Calculated properties

r²SCAN+SOC predicts that orthorhombic CN$_3$Nb$_2$W$_2$ (No. 25) has a cell volume per atom of 11 A^3/atom.